* AlAs [F-43m], intrinsic stacking fault on (111), under 3% compressive strain along the plane's normal, counting the work against that constant stress: LDA on r2SCAN geometries (remark: not checked against measurements) planar fault energy 31.2 mJ/m²
* wurtzite GaN, Br substituting for N, defects of charge +2, no scattering by free electrons or holes, mean over crystal directions: PBEsol (partly with r2SCAN force constants) + T-matrix and Boltzmann transport (remark: the same calculation in r2SCAN missed its lab check on dopants that give free carriers; the defect's scattering is probably a little low) lattice heat conductivity for 1 × 10¹⁷ defects per cubic centimetre at 300 K 224 W/mK, κ_lat(300 K) at a defect concentration of 1×10¹⁸ cm⁻³ 218 W/mK, κL at 300 K with 1 × 10¹⁹ defects/cm³ 179 W/mK, lattice thermal conductivity (LTC) with 1 × 10^20 defects/cm^3 at T = 300 K 92.9 W/mK, lattice thermal conductivity (LTC) with 1 × 10^21 defects/cm^3 at T = 300 K 35.7 W/mK
* 4H-SiC [P6₃mc], Ag interstitial, M_tot = 0 μ_B at q = +1, M_tot = 1 μ_B at q = 0: HISS (remark: one charge is never the lowest (negative U); one vibration describes it poorly; such values missed their lab check) Huang–Rhys factor in charge state +1, starting from the geometry of charge state 0 35, effective mode energy in charge state +1, one-dimensional +1/0 configuration coordinate 28 meV, effective mode energy in charge state 0, one-dimensional +1/0 configuration coordinate 22 meV, free-to-bound emission linewidth at 0 K (hole capture in charge state 0) 0.30 eV
* clean NiSi(010) (Pnma setting, b the shortest axis), surface Ni atom (bonded to 4 Si, and to Si of the adsorbate; level with the adsorbate-free surface's top heavy atom) beside reacted SiCl2 (split into ClSi (on Ni and Si) and Cl (on Si)), adsorbed at an areal density of 0.89/nm²: r2SCAN ΔSCF on r2SCAN+rVV10 geometries (remark: its lab check passed, but had no case like this; the thin slab distorts; the surface is metastable, as it has a lower form; its calibration, in a metal, may not carry over; other products may be lower) binding energy of the Ni 2p3/2 photoemission line (zero at the Fermi level, calibrated using one measured line) 853.32 eV
* I overlayer of adatoms on Si-terminated TaSi₂(10-12), slab area 1.53 × 10⁻¹⁴ cm² per cell: r2SCAN+rVV10//rev-vdW-DF2 (remark: not checked against measurements) average formation energy per adsorbed species at 0.7 per square nanometre, relative to I2 in the gas phase -1.75 eV, average formation energy per adsorbed species at 2.6 per square nanometre, relative to I2 in the gas phase -1.78 eV, average formation energy per adsorbed species at 3.9 per square nanometre, relative to I2 in the gas phase -1.74 eV, average formation energy per adsorbed species at 5.2 per square nanometre, relative to I2 in the gas phase -1.72 eV, average formation energy per adsorbed species at 6.5 per square nanometre, relative to I2 in the gas phase -1.54 eV
* gas-phase reaction SnCl3(NHiPr) → SnCl3(NH2) + propene: ωB97M-V//PBE0-D3(BJ) (remark: not checked against measurements) ΔrH(298 K) 72.4 kJ/mol, G(products) − G(reactants) at 298 K and 1 bar 15 kJ/mol, G(products) − G(reactants) at 500 K and 1 bar -25 kJ/mol, G(products) − G(reactants) at 700 K and 1 bar -65 kJ/mol
* NH₂- and NH-terminated a-Si₃N₄ (rearranged structure), recoil ejection of Si(NH2) from the surface, Si(NH₂) with 3 Si-N bonds to the surface given 15.18 eV of translational energy straight out along the normal, its Si starting 2.25 Å under the highest atom, single run in a 1.16 nm² cell at 0 K: r2SCAN molecular dynamics (remark: a learned potential made the glass) net spin moment inside the atomic spheres of the Si(NH₂) at 132.42 fs 0.34 Bohr magnetons, net spin moment inside the atomic spheres of the Si(NH₂) at 186.79 fs 0.13 Bohr magnetons
* amorphous SiC:H with a hydrogen content of 42 at.% (simulation cell Si₄₀C₄₄H₆₀), reaction Si-H + H2O → Si-OH + H2 of one molecule with one Si-H bond, one 1.49 Å bond selected for low TS energy, d(Si–H) = 1.49 Å and d(Si–C) = 1.85, 1.93, 1.97 Å at the attacked Si, leaving H bonded to 1 Si: r2SCAN on r2SCAN+rVV10 geometries (remark: not checked against measurements; the glass is a bond-switching model) E(pre-reaction complex) − E(empty glass) − E(free molecule) -0.07 eV